Relaxed structures from a DFT study of these cases:
- H2O adsorbed on a full inhibitor layer of bis(dimethylamino)dimethylsilane (bound by SiMe2(NMe2)2 + H* → SiC4H12N* + C2H7N; 2.0 per nm²) on amorphous MoO3 with 4.1 OH per nm² (a model of molybdenum's native oxide)
- the reaction C4H12NSi* + H2O → C4H13NOSi + H* at a full inhibitor layer of bis(dimethylamino)dimethylsilane (bound by SiMe2(NMe2)2 + H* → SiC4H12N* + C2H7N; 2.0 per nm²) on amorphous MoO3 with 4.1 OH per nm² (a model of molybdenum's native oxide)
- the reaction C4H12NOSi* + H2O → C4H13NOSi + OH* at a full inhibitor layer of bis(dimethylamino)dimethylsilane (bound by SiMe2(NMe2)2 + H* → SiC4H12N* + C2H7N; 2.0 per nm²) on amorphous MoO3 with 4.1 OH per nm² (a model of molybdenum's native oxide)

They can include metastable forms and reference structures, such as a clean host or a free molecule. Learned potentials proposed many of the starting structures, and made any amorphous part.

A slab (C12H41Mo24N3O76Si3), relaxed in r2SCAN+rVV10 with the first 43 atoms held:
159
Lattice="13 0 0 -6.5 11.2583 0 0 0 32.5" pbc="T T F"
O -2.151 4.494 6
O -0.95 9.185 7.229
O 8.567 1.091 7.396
Mo -2.117 4.834 7.626
O -1.539 6.527 7.747
O 6.435 5.624 7.984
O 9.152 5.327 8.115
O -0.499 4.087 8.322
O 10.257 3.019 8.43
O 5.813 8.746 8.506
O 2.169 2.164 8.592
O 3.189 4.625 8.637
Mo -1.074 8.255 8.609
O 0.763 7.199 8.722
Mo 8.963 1.84 8.828
O 2.924 8.847 8.979
O 7.749 3.328 9.081
Mo 7.602 5.463 9.164
O -2.623 8.65 9.317
O 4.824 2.537 9.488
Mo 2.947 3.269 9.6
O 0.022 9.267 9.84
O 9.829 0.616 9.915
O -0.38 1.605 9.937
O 7.693 7.056 9.885
Mo 1.635 8.255 9.87
Mo -0.291 3.282 9.985
O -5.095 9.765 10.029
O 7.378 1.193 10.089
Mo 6.277 8.704 10.109
O -2.503 11.09 10.23
Mo 6.331 2.698 10.397
O 1.331 3.843 10.587
O 6.424 4.612 10.554
O -1.199 6.78 10.633
O 5.244 7.024 10.683
O 5.21 9.742 10.908
Mo -3.538 9.984 10.949
O 9.081 5.018 10.977
O -1.529 3.874 11.064
O 2.178 7.141 11.236
O 3.85 4.557 11.278
O 2.118 9.838 11.312
O 3.065 2.069 11.482
Mo 8.982 0.257 11.606
O 9.071 2.443 11.693
Mo 4.898 5.767 11.887
O -2.731 8.564 11.955
O 6.038 2.483 12.069
Mo 9.649 4.038 12.287
Mo -1.523 7.222 12.256
O 7.196 8.317 12.347
O -4.045 10.902 12.366
O 10.228 0.225 12.721
O 7.416 0.428 12.748
O 0.154 7.717 12.767
O -2.164 5.737 12.939
O 0.902 2.07 13.097
O 6.094 5.103 13.082
O 3.916 6.693 13.074
Mo 2.815 1.731 13.17
Mo 1.964 7.131 13.212
O 11.041 3.083 13.546
O 4.643 0.85 13.649
O 8.534 4.316 13.598
O 3.339 3.15 13.9
O 1.531 5.687 13.961
Mo 6.396 1.178 14.054
Mo 7.15 8.396 14.082
Mo -0.512 2.314 14.283
O -1.876 8.047 14.357
O 2.234 8.345 14.396
H 9.145 2.296 14.474
O 5.748 9.337 14.625
O 7.087 6.753 14.724
O 6.283 2.916 14.756
O -4.367 9.07 14.802
O 11.992 0.772 14.947
O 8.562 1.634 14.873
Mo 6.617 4.756 14.924
O 2.22 0.779 14.962
H 9.082 0.808 14.96
H 2.897 9.624 14.983
H -2.201 10.78 14.952
O 6.548 0.101 15.329
O 3.34 10.427 15.394
O 0.007 3.27 15.572
O 5.225 5.187 15.732
O -2.437 10.391 15.817
Mo -2.577 8.3 15.909
O 7.901 4.761 16.215
O -3.465 6.829 16.247
Mo 4.975 10.389 16.272
Mo -4.308 11.028 16.437
H 2.251 6.364 16.548
O -6.052 10.622 16.637
H 3.706 3.387 16.834
H 5.391 1.738 16.983
O -1.164 8.174 17.014
H 2.38 8.051 17.06
O 4.87 8.972 17.166
H 1.177 10.017 17.238
C 2.246 7.032 17.418
O -3.765 9.277 17.367
O 11.084 0.399 17.514
H 0.656 4.902 17.593
O 2.506 0.83 17.702
Mo 8.61 5.656 17.824
H -4.405 8.682 17.822
C 3.843 3.657 17.888
C 5.59 1.975 18.032
H 3.658 4.724 17.979
H 3.112 6.787 18.041
H 6.661 1.84 18.202
N 1.012 6.901 18.174
C 0.777 9.813 18.233
N 5.192 3.34 18.317
Si -0.089 8.178 18.333
H -0.769 3.007 18.394
O -2.818 5.326 18.365
O 8.051 7.171 18.415
H 3.086 3.113 18.467
C 0.685 5.523 18.497
H 0.079 10.618 18.471
H 5.037 1.242 18.638
H 0.538 1.851 18.629
H 5.221 6.479 18.813
O 7.61 4.494 18.859
H 1.601 9.841 18.95
C -0.407 2.207 19.044
H -0.289 5.458 18.98
Si 11.3 0.89 19.129
H 9.415 2.448 19.107
H 1.436 5.095 19.174
H 8.836 0.812 19.413
H 6.667 9.355 19.371
Si 6.069 4.246 19.47
C 9.634 1.52 19.642
H -5.678 10.992 19.582
C 5.296 5.91 19.743
H -1.76 7.075 19.782
C -1.192 8.006 19.81
H -1.91 8.831 19.822
H -0.215 2.63 20.033
H 4.255 8.946 19.993
C 6.628 10.259 19.994
N 5.281 10.804 20.065
H 4.297 5.828 20.177
H 5.916 6.493 20.428
C 4.332 9.85 20.612
H 9.608 1.741 20.711
H -0.618 8.038 20.739
H 3.341 10.296 20.696
H 6.831 2.343 20.84
C 6.366 3.309 21.047
H 6.978 9.987 20.997
H 5.426 3.122 21.572
H 4.645 9.541 21.617
H 7.029 3.858 21.719

A slab (C12H39Mo24N3O75Si3), relaxed in r2SCAN+rVV10 with the first 43 atoms held:
156
Lattice="13 0 0 -6.5 11.2583 0 0 0 32.5" pbc="T T F"
O -2.151 4.494 6
O -0.95 9.185 7.229
O 8.567 1.091 7.396
Mo -2.117 4.834 7.626
O -1.539 6.527 7.747
O 6.435 5.624 7.984
O 9.152 5.327 8.115
O -0.499 4.087 8.322
O 10.257 3.019 8.43
O 5.813 8.746 8.506
O 2.169 2.164 8.592
O 3.189 4.625 8.637
Mo -1.074 8.255 8.609
O 0.763 7.199 8.722
Mo 8.963 1.84 8.828
O 2.924 8.847 8.979
O 7.749 3.328 9.081
Mo 7.602 5.463 9.164
O -2.623 8.65 9.317
O 4.824 2.537 9.488
Mo 2.947 3.269 9.6
O 0.022 9.267 9.84
O 9.829 0.616 9.915
O -0.38 1.605 9.937
O 7.693 7.056 9.885
Mo 1.635 8.255 9.87
Mo -0.291 3.282 9.985
O -5.095 9.765 10.029
O 7.378 1.193 10.089
Mo 6.277 8.704 10.109
O -2.503 11.09 10.23
Mo 6.331 2.698 10.397
O 1.331 3.843 10.587
O 6.424 4.612 10.554
O -1.199 6.78 10.633
O 5.244 7.024 10.683
O 5.21 9.742 10.908
Mo -3.538 9.984 10.949
O 9.081 5.018 10.977
O -1.529 3.874 11.064
O 2.178 7.141 11.236
O 3.85 4.557 11.278
O 2.118 9.838 11.312
O 3.066 2.043 11.408
Mo 9.019 0.25 11.611
O 9.051 2.447 11.729
Mo 4.897 5.771 11.895
O -2.737 8.581 11.996
O 5.975 2.435 12.054
Mo 9.66 4.039 12.292
Mo -1.525 7.229 12.255
O -4.089 10.906 12.338
O 6.92 8.277 12.583
O 10.291 0.195 12.685
O 7.485 0.423 12.792
O 0.124 7.758 12.798
O 0.881 2.149 12.918
O -2.141 5.745 12.939
Mo 2.758 1.74 13.096
O 6.13 5.123 13.065
O 3.913 6.696 13.081
Mo 1.965 7.182 13.214
O 11.073 3.139 13.509
O 4.548 0.755 13.59
O 8.576 4.419 13.606
O 3.348 3.139 13.817
Mo 6.293 1.083 13.967
O 1.531 5.77 14.019
Mo -0.487 2.307 14.17
Mo 6.917 8.345 14.316
O 2.258 8.438 14.338
O -2.005 7.97 14.534
O 6.8 2.713 14.594
O 12.047 0.716 14.718
O 2.112 0.827 14.828
H -2.358 10.762 14.843
Mo 6.752 4.618 14.854
O -4.545 9.011 14.906
O 6.823 6.685 14.975
O 5.594 9.318 14.975
H 2.875 9.733 15.067
O 6.549 0.103 15.306
O 0.086 3.166 15.504
O 3.273 10.534 15.502
O 5.258 4.548 15.594
H 3.803 6.423 15.718
O -2.587 10.434 15.735
Mo -2.756 8.387 16.023
H 2.765 4.213 16.12
O 7.867 4.787 16.258
Mo 4.868 10.758 16.364
Mo -4.379 11.245 16.422
O -3.692 6.973 16.518
H 2.49 7.19 16.618
C 3.476 6.72 16.723
O -6.124 10.982 16.708
H 10.32 4.054 16.929
H 1.476 4.981 17.044
C 2.489 4.563 17.121
H 4.179 7.467 17.097
O 10.979 1.075 17.183
O -1.401 8.405 17.226
H -0.973 4.09 17.352
O -3.939 9.536 17.419
O 2.601 1.152 17.534
N 3.41 5.574 17.606
O 4.764 9.653 17.626
C -1.97 3.907 17.748
Mo 7.702 6.202 17.714
H -4.742 9.017 17.706
H -0.397 11.161 17.742
H 2.458 3.703 17.788
O 7.179 7.845 17.824
O 6.14 5.347 18.173
H 8.41 1.905 18.267
H 2.549 8.601 18.333
Si 10.842 2.208 18.442
H -2.2 4.652 18.514
H 1.638 10.102 18.486
C -0.921 10.823 18.638
H -1.942 11.203 18.587
Si 4.581 5.356 18.822
Si -0.93 8.976 18.774
H 4.41 2.893 18.941
O 8.716 5.888 19.023
H 1.539 6.495 19.046
C 1.841 9.144 18.964
C 9.131 1.887 19.089
N 0.616 8.391 19.155
H 1.144 2.109 19.267
H 0.194 3.603 19.274
H 6.061 0.009 19.512
H 4.805 7.737 19.457
H 9.045 0.92 19.586
N -0.936 1.857 19.58
C 0.29 2.618 19.73
C 4.345 3.717 19.655
H -0.097 6.498 19.728
C 0.839 7.055 19.677
H 6.447 11.192 19.691
H 8.85 2.667 19.801
H -2.356 7.224 19.826
H -3.156 8.785 19.795
C -2.193 8.296 19.949
H 2.341 9.336 19.925
C 4.649 6.798 19.994
H 4.717 11.242 20.039
H 3.372 3.654 20.149
C 12.154 0.53 20.164
H 5.117 3.57 20.413
H 3.724 6.884 20.566
H 5.479 6.678 20.696
H 1.261 7.094 20.692
H 0.517 2.757 20.795
H -1.879 8.476 20.98
H 12.372 0.594 21.236

A slab (C8H28Mo24N2O75Si2), relaxed in r2SCAN+rVV10 with the first 43 atoms held:
139
Lattice="13 0 0 -6.5 11.2583 0 0 0 32.5" pbc="T T F"
O -2.151 4.494 6
O -0.95 9.185 7.229
O 8.567 1.091 7.396
Mo -2.117 4.834 7.626
O -1.539 6.527 7.747
O 6.435 5.624 7.984
O 9.152 5.327 8.115
O -0.499 4.087 8.322
O 10.257 3.019 8.43
O 5.813 8.746 8.506
O 2.169 2.164 8.592
O 3.189 4.625 8.637
Mo -1.074 8.255 8.609
O 0.763 7.199 8.722
Mo 8.963 1.84 8.828
O 2.924 8.847 8.979
O 7.749 3.328 9.081
Mo 7.602 5.463 9.164
O -2.623 8.65 9.317
O 4.824 2.537 9.488
Mo 2.947 3.269 9.6
O 0.022 9.267 9.84
O 9.829 0.616 9.915
O -0.38 1.605 9.937
O 7.693 7.056 9.885
Mo 1.635 8.255 9.87
Mo -0.291 3.282 9.985
O -5.095 9.765 10.029
O 7.378 1.193 10.089
Mo 6.277 8.704 10.109
O -2.503 11.09 10.23
Mo 6.331 2.698 10.397
O 1.331 3.843 10.587
O 6.424 4.612 10.554
O -1.199 6.78 10.633
O 5.244 7.024 10.683
O 5.21 9.742 10.908
Mo -3.538 9.984 10.949
O 9.081 5.018 10.977
O -1.529 3.874 11.064
O 2.178 7.141 11.236
O 3.85 4.557 11.278
O 2.118 9.838 11.312
O 3.021 2.057 11.459
Mo 9.031 0.253 11.616
O 9.069 2.446 11.696
Mo 4.903 5.761 11.89
O -2.718 8.585 11.964
O 5.975 2.443 12.058
Mo 9.653 4.037 12.288
Mo -1.517 7.227 12.258
O 7.186 8.261 12.365
O -4.088 10.901 12.351
O 10.323 0.205 12.671
O 7.524 0.502 12.812
O 0.156 7.718 12.776
O -2.156 5.747 12.937
Mo 2.717 1.697 13.137
O 0.837 2.074 13.062
O 6.08 5.071 13.089
O 3.918 6.689 13.076
Mo 1.958 7.082 13.211
O 11.051 3.114 13.518
O 4.563 0.734 13.593
O 8.549 4.389 13.588
O 3.328 3.063 13.904
O 1.51 5.597 13.858
Mo 6.284 1.141 13.963
Mo 7.118 8.36 14.097
Mo -0.547 2.337 14.295
O -1.888 8.04 14.394
O 2.2 8.223 14.474
O 5.74 9.364 14.595
O 6.632 2.801 14.662
O 6.98 6.726 14.786
O -4.398 9.018 14.792
O 2.13 0.724 14.894
Mo 6.736 4.704 14.901
H -2.266 10.769 14.904
O 11.938 0.841 15.046
H 2.874 9.56 14.971
O 6.59 0.146 15.281
O 3.364 10.367 15.309
O -0.01 3.342 15.54
O 5.299 4.845 15.74
O -2.479 10.407 15.787
Mo -2.563 8.331 15.953
O 7.968 4.789 16.22
Mo 4.931 10.323 16.245
O -3.491 6.886 16.324
Mo -4.368 11.038 16.419
H 1.796 5.677 16.457
O -6.089 10.555 16.619
H 5.007 2.126 16.89
H 1.512 9.468 16.933
H 2.429 7.249 16.984
O -1.147 8.189 17.044
O 4.753 8.92 17.13
C 2.013 6.304 17.33
H 11.25 1.255 17.388
H 6.538 1.36 17.361
O -3.769 9.34 17.378
O 11.056 0.327 17.572
O 2.4 0.924 17.613
H 8.602 2.374 17.616
C 5.548 1.638 17.717
H -0.031 4.627 17.741
Mo 8.341 5.912 17.85
H -4.474 8.768 17.784
H 2.781 5.796 17.925
H 5.004 0.717 17.956
C 1.183 9.433 17.972
N 0.819 6.52 18.135
O 7.658 7.455 18.164
H 0.663 10.372 18.174
Si 0.035 8.015 18.276
H 3.804 3.489 18.528
C 0.226 5.272 18.589
H 2.066 9.379 18.613
C 8.563 2.327 18.708
O -3.215 5.714 18.711
O 7.19 4.806 18.767
N 5.638 2.503 18.872
H 8.583 1.274 18.996
H 9.473 2.797 19.094
H 0.938 4.725 19.22
H -0.679 5.456 19.166
C 4.341 2.968 19.331
Si 7.087 3.236 19.379
H 3.716 2.128 19.649
C -0.966 8.158 19.827
H -1.467 9.13 19.845
H -1.737 7.389 19.884
H 4.451 3.656 20.17
H -0.333 8.084 20.713
C 7.142 3.478 21.217
H 8.082 3.955 21.502
H 6.332 4.12 21.567
H 7.069 2.524 21.741

A slab (C12H41Mo24N3O76Si3), relaxed in r2SCAN+rVV10 with the first 43 atoms held:
159
Lattice="13 0 0 -6.5 11.2583 0 0 0 32.5" pbc="T T F"
O -2.151 4.494 6
O -0.95 9.185 7.229
O 8.567 1.091 7.396
Mo -2.117 4.834 7.626
O -1.539 6.527 7.747
O 6.435 5.624 7.984
O 9.152 5.327 8.115
O -0.499 4.087 8.322
O 10.257 3.019 8.43
O 5.813 8.746 8.506
O 2.169 2.164 8.592
O 3.189 4.625 8.637
Mo -1.074 8.255 8.609
O 0.763 7.199 8.722
Mo 8.963 1.84 8.828
O 2.924 8.847 8.979
O 7.749 3.328 9.081
Mo 7.602 5.463 9.164
O -2.623 8.65 9.317
O 4.824 2.537 9.488
Mo 2.947 3.269 9.6
O 0.022 9.267 9.84
O 9.829 0.616 9.915
O -0.38 1.605 9.937
O 7.693 7.056 9.885
Mo 1.635 8.255 9.87
Mo -0.291 3.282 9.985
O -5.095 9.765 10.029
O 7.378 1.193 10.089
Mo 6.277 8.704 10.109
O -2.503 11.09 10.23
Mo 6.331 2.698 10.397
O 1.331 3.843 10.587
O 6.424 4.612 10.554
O -1.199 6.78 10.633
O 5.244 7.024 10.683
O 5.21 9.742 10.908
Mo -3.538 9.984 10.949
O 9.081 5.018 10.977
O -1.529 3.874 11.064
O 2.178 7.141 11.236
O 3.85 4.557 11.278
O 2.118 9.838 11.312
O 3.024 2.059 11.488
Mo 9.035 0.252 11.624
O 9.086 2.452 11.696
Mo 4.899 5.767 11.888
O -2.71 8.585 11.961
O 5.979 2.442 12.058
Mo 9.661 4.043 12.289
Mo -1.503 7.233 12.256
O 7.257 8.283 12.314
O -4.083 10.903 12.357
O 10.336 0.196 12.666
O 0.177 7.728 12.736
O 7.562 0.542 12.849
O -2.135 5.748 12.949
O 6.123 5.103 13.033
O 3.915 6.687 13.087
Mo 2.773 1.686 13.17
O 0.901 2.127 13.175
Mo 1.97 7.101 13.209
O 11.066 3.081 13.541
O 4.596 0.694 13.588
O 8.609 4.368 13.643
O 3.422 3.039 13.928
O 1.499 5.644 13.909
Mo 6.292 1.189 13.977
Mo 7.194 8.386 14.049
Mo -0.531 2.343 14.347
O -1.773 8.069 14.351
O 2.2 8.293 14.427
O 5.838 9.412 14.528
O 6.49 2.87 14.666
O 6.977 6.764 14.728
O -4.297 8.979 14.777
Mo 6.599 4.781 14.925
H 2.917 9.573 14.93
H -2.164 10.696 14.944
O 2.234 0.697 14.958
O 12.024 0.795 15.008
O 6.617 0.243 15.328
O 3.411 10.36 15.313
H 9.811 4.029 15.576
O 5.107 5.024 15.632
O -0.137 3.354 15.66
O -2.377 10.324 15.822
Mo -2.451 8.238 15.922
O -3.283 6.713 16.182
Mo 4.986 10.319 16.224
O 7.726 4.835 16.271
H -1.897 4.065 16.449
Mo -4.272 10.931 16.427
O 10.132 4.02 16.492
H 2.295 5.852 16.503
O -6.007 10.532 16.634
H 2.55 7.579 16.786
H 1.421 9.672 16.794
H 4.132 3.033 17.007
O -1.039 8.087 17.02
O 4.906 8.849 17.03
H 5.838 1.338 17.292
C 2.365 6.627 17.276
O -3.711 9.151 17.334
O 11.112 0.247 17.556
O 2.56 0.72 17.698
H 0.679 4.634 17.837
Mo 8.999 5.523 17.829
H -4.349 8.528 17.753
H 3.236 6.401 17.903
C 1.176 9.582 17.852
C 4.277 3.352 18.047
H 4.084 4.421 18.088
N 1.155 6.673 18.082
H 0.599 10.469 18.118
Si 0.19 8.059 18.215
C 5.981 1.659 18.329
O 8.164 6.949 18.278
H 2.109 9.585 18.422
N 5.626 3.055 18.487
H 7.034 1.502 18.575
C 0.813 5.374 18.635
O -2.491 5.607 18.6
H 0.586 1.635 18.668
H -0.737 2.798 18.709
H 3.524 2.83 18.652
H 5.576 6.205 18.704
O 8.098 4.253 18.838
H 5.369 1 18.963
Si 11.391 0.584 19.199
C -0.324 1.914 19.202
H -0.108 5.424 19.213
H 6.825 9.072 19.212
H 9.471 2.09 19.322
H 1.619 5.012 19.288
Si 6.56 4.061 19.5
H -5.558 10.704 19.548
H 8.955 0.438 19.66
C 5.744 5.72 19.668
C 9.751 1.165 19.833
C -0.751 8.141 19.807
H 4.437 8.552 19.8
H -1.395 9.024 19.801
H -1.387 7.267 19.948
C 6.765 9.926 19.901
N 5.405 10.429 20.005
H -0.052 2.194 20.222
H 4.78 5.616 20.173
H 6.365 6.392 20.265
C 4.482 9.413 20.481
H 3.477 9.821 20.588
H -0.07 8.221 20.658
H 9.801 1.374 20.904
H 7.119 9.586 20.882
H 7.323 2.278 21.036
C 6.907 3.28 21.153
H 4.8 9.045 21.464
H 5.986 3.194 21.734
H 7.623 3.87 21.731

A slab (C12H41Mo24N3O76Si3), relaxed in r2SCAN+rVV10 with the first 43 atoms held:
159
Lattice="13 0 0 -6.5 11.2583 0 0 0 32.5" pbc="T T F"
O -2.151 4.494 6
O -0.95 9.185 7.229
O 8.567 1.091 7.396
Mo -2.117 4.834 7.626
O -1.539 6.527 7.747
O 6.435 5.624 7.984
O 9.152 5.327 8.115
O -0.499 4.087 8.322
O 10.257 3.019 8.43
O 5.813 8.746 8.506
O 2.169 2.164 8.592
O 3.189 4.625 8.637
Mo -1.074 8.255 8.609
O 0.763 7.199 8.722
Mo 8.963 1.84 8.828
O 2.924 8.847 8.979
O 7.749 3.328 9.081
Mo 7.602 5.463 9.164
O -2.623 8.65 9.317
O 4.824 2.537 9.488
Mo 2.947 3.269 9.6
O 0.022 9.267 9.84
O 9.829 0.616 9.915
O -0.38 1.605 9.937
O 7.693 7.056 9.885
Mo 1.635 8.255 9.87
Mo -0.291 3.282 9.985
O -5.095 9.765 10.029
O 7.378 1.193 10.089
Mo 6.277 8.704 10.109
O -2.503 11.09 10.23
Mo 6.331 2.698 10.397
O 1.331 3.843 10.587
O 6.424 4.612 10.554
O -1.199 6.78 10.633
O 5.244 7.024 10.683
O 5.21 9.742 10.908
Mo -3.538 9.984 10.949
O 9.081 5.018 10.977
O -1.529 3.874 11.064
O 2.178 7.141 11.236
O 3.85 4.557 11.278
O 2.118 9.838 11.312
O 3.065 2.069 11.482
Mo 8.982 0.257 11.606
O 9.072 2.443 11.692
Mo 4.898 5.767 11.886
O -2.731 8.564 11.954
O 6.038 2.483 12.069
Mo 9.65 4.037 12.287
Mo -1.523 7.222 12.256
O 7.195 8.316 12.347
O -4.045 10.902 12.366
O 10.227 0.225 12.721
O 7.416 0.428 12.748
O 0.154 7.717 12.767
O -2.164 5.737 12.939
O 0.902 2.071 13.097
O 6.094 5.103 13.082
O 3.916 6.693 13.073
Mo 2.815 1.731 13.17
Mo 1.965 7.131 13.213
O 11.042 3.084 13.546
O 4.642 0.851 13.65
O 8.535 4.315 13.598
O 3.339 3.151 13.899
O 1.532 5.688 13.962
Mo 6.396 1.178 14.054
Mo 7.149 8.396 14.082
Mo -0.511 2.315 14.283
O -1.877 8.047 14.357
O 2.235 8.345 14.396
H 9.137 2.304 14.477
O 5.748 9.338 14.625
O 7.084 6.754 14.725
O 6.282 2.917 14.756
O -4.367 9.07 14.802
O 11.992 0.773 14.947
O 8.56 1.635 14.873
Mo 6.616 4.756 14.924
O 2.22 0.78 14.962
H 9.084 0.812 14.956
H 2.897 9.626 14.983
H -2.202 10.781 14.952
O 6.547 0.1 15.329
O 3.34 10.43 15.393
O 0.008 3.271 15.572
O 5.223 5.187 15.733
O -2.438 10.391 15.816
Mo -2.578 8.3 15.908
O 7.9 4.762 16.214
O -3.466 6.829 16.247
Mo 4.974 10.391 16.271
Mo -4.308 11.029 16.437
H 2.251 6.369 16.551
O -6.053 10.623 16.637
H 3.703 3.388 16.837
H 5.392 1.741 16.983
O -1.165 8.174 17.013
H 2.38 8.056 17.066
O 4.869 8.973 17.165
H 1.174 10.02 17.241
C 2.245 7.036 17.421
O -3.765 9.277 17.367
O 11.083 0.401 17.514
H 0.657 4.905 17.593
O 2.507 0.829 17.703
Mo 8.609 5.657 17.823
H -4.405 8.682 17.822
C 3.841 3.658 17.891
C 5.589 1.977 18.033
H 3.656 4.724 17.981
H 3.111 6.79 18.045
H 6.66 1.841 18.204
N 1.011 6.904 18.176
C 0.772 9.816 18.235
N 5.191 3.341 18.319
Si -0.092 8.18 18.334
H -0.764 3.005 18.394
O -2.819 5.327 18.364
O 8.05 7.172 18.414
H 3.084 3.114 18.469
C 0.685 5.525 18.497
H 0.072 10.62 18.472
H 5.035 1.243 18.637
H 0.542 1.848 18.628
H 5.22 6.48 18.814
O 7.609 4.495 18.859
C -0.402 2.205 19.044
H -0.29 5.459 18.98
H 1.594 9.845 18.955
Si 11.303 0.889 19.129
H 9.42 2.451 19.112
H 1.434 5.097 19.174
H 8.838 0.816 19.42
H 6.668 9.353 19.369
Si 6.068 4.248 19.471
C 9.639 1.522 19.646
H -5.676 10.989 19.581
C 5.296 5.911 19.744
H -1.764 7.075 19.78
C -1.197 8.007 19.809
H -1.916 8.83 19.819
H -0.209 2.627 20.032
H 4.258 8.944 19.992
C 6.63 10.257 19.993
N 5.283 10.802 20.063
H 4.297 5.83 20.179
H 5.916 6.495 20.429
C 4.334 9.848 20.61
H 9.618 1.742 20.716
H -0.625 8.039 20.739
H 3.342 10.294 20.693
H 6.832 2.345 20.841
C 6.367 3.311 21.049
H 6.98 9.984 20.996
H 5.428 3.124 21.575
H 4.646 9.541 21.615
H 7.031 3.861 21.719

A slab (C12H39Mo24N3O75Si3), relaxed in r2SCAN+rVV10 with the first 43 atoms held:
156
Lattice="13 0 0 -6.5 11.2583 0 0 0 32.5" pbc="T T F"
O -2.151 4.494 6
O -0.95 9.185 7.229
O 8.567 1.091 7.396
Mo -2.117 4.834 7.626
O -1.539 6.527 7.747
O 6.435 5.624 7.984
O 9.152 5.327 8.115
O -0.499 4.087 8.322
O 10.257 3.019 8.43
O 5.813 8.746 8.506
O 2.169 2.164 8.592
O 3.189 4.625 8.637
Mo -1.074 8.255 8.609
O 0.763 7.199 8.722
Mo 8.963 1.84 8.828
O 2.924 8.847 8.979
O 7.749 3.328 9.081
Mo 7.602 5.463 9.164
O -2.623 8.65 9.317
O 4.824 2.537 9.488
Mo 2.947 3.269 9.6
O 0.022 9.267 9.84
O 9.829 0.616 9.915
O -0.38 1.605 9.937
O 7.693 7.056 9.885
Mo 1.635 8.255 9.87
Mo -0.291 3.282 9.985
O -5.095 9.765 10.029
O 7.378 1.193 10.089
Mo 6.277 8.704 10.109
O -2.503 11.09 10.23
Mo 6.331 2.698 10.397
O 1.331 3.843 10.587
O 6.424 4.612 10.554
O -1.199 6.78 10.633
O 5.244 7.024 10.683
O 5.21 9.742 10.908
Mo -3.538 9.984 10.949
O 9.081 5.018 10.977
O -1.529 3.874 11.064
O 2.178 7.141 11.236
O 3.85 4.557 11.278
O 2.118 9.838 11.312
O 3.033 2.058 11.461
Mo 9.032 0.251 11.62
O 9.077 2.443 11.7
Mo 4.902 5.763 11.887
O -2.722 8.581 11.959
O 5.979 2.443 12.059
Mo 9.657 4.038 12.289
Mo -1.518 7.226 12.256
O 7.187 8.29 12.361
O -4.081 10.905 12.355
O 10.321 0.191 12.675
O 7.536 0.508 12.836
O 0.157 7.709 12.773
O -2.154 5.744 12.938
Mo 2.741 1.704 13.142
O 0.868 2.102 13.076
O 6.099 5.094 13.072
O 3.917 6.685 13.08
Mo 1.961 7.082 13.212
O 11.067 3.112 13.526
O 4.58 0.722 13.596
O 8.556 4.385 13.591
O 3.372 3.067 13.899
O 1.517 5.609 13.893
Mo 6.29 1.165 13.974
Mo 7.134 8.379 14.095
Mo -0.538 2.312 14.294
O -1.885 8.043 14.367
O 2.202 8.245 14.453
O 5.75 9.335 14.621
O 6.573 2.845 14.652
O 7.042 6.733 14.766
O -4.382 9.048 14.806
O 2.177 0.754 14.923
O 11.976 0.752 14.93
Mo 6.727 4.74 14.894
H -2.243 10.762 14.917
H 2.867 9.525 15.003
O 6.597 0.219 15.328
O 3.331 10.327 15.393
O -0.021 3.252 15.595
O 5.281 4.949 15.7
O -2.454 10.393 15.799
Mo -2.58 8.316 15.918
O 7.955 4.769 16.229
O -3.464 6.844 16.284
Mo 4.927 10.409 16.262
Mo -4.331 11.042 16.43
O -6.064 10.66 16.642
H 2.391 6.453 16.7
H 5.266 2.049 16.835
O -1.164 8.207 17.018
H 3.532 3.64 17.071
H 2.455 8.141 17.216
O 4.916 9.007 17.192
H 1.177 10.075 17.232
O -3.777 9.3 17.371
O 11.032 0.431 17.493
H 0.733 4.974 17.608
C 2.303 7.122 17.564
O 2.508 0.876 17.662
H -4.419 8.713 17.831
C 5.542 2.137 17.892
Mo 8.626 5.683 17.856
H 6.624 1.999 17.965
C 3.759 3.759 18.137
N 1.013 6.977 18.213
C 0.759 9.888 18.223
H 3.119 6.888 18.258
Si -0.096 8.251 18.343
H 5.041 1.313 18.42
H -0.764 3.021 18.363
N 5.149 3.437 18.395
H 3.558 4.793 18.403
O -2.81 5.371 18.429
O 8.045 7.186 18.448
H 0.052 10.694 18.432
C 0.665 5.597 18.508
H 0.536 1.856 18.58
H 3.072 3.11 18.694
O 7.619 4.499 18.862
H -0.354 5.526 18.886
C -0.402 2.215 19.006
H 1.569 9.938 18.955
Si 11.296 0.908 19.105
H 5.26 6.52 19.074
H 9.442 2.505 19.156
H 1.341 5.175 19.262
H 8.832 0.873 19.417
H 6.677 9.371 19.366
Si 6.113 4.246 19.549
H -5.677 11.012 19.571
C 9.648 1.556 19.658
H -1.757 7.153 19.811
C -1.214 8.099 19.812
H -1.953 8.904 19.79
H -0.196 2.633 19.995
C 5.394 5.904 19.967
H 4.257 8.958 19.972
C 6.628 10.279 19.981
N 5.279 10.818 20.033
H 4.43 5.816 20.473
H 6.074 6.442 20.632
C 4.329 9.867 20.583
H 9.639 1.742 20.734
H -0.65 8.176 20.745
H 3.336 10.312 20.657
H 6.886 2.241 20.756
C 6.477 3.211 21.05
H 6.969 10.017 20.99
H 5.566 3.029 21.625
H 4.635 9.568 21.593
H 7.205 3.692 21.706
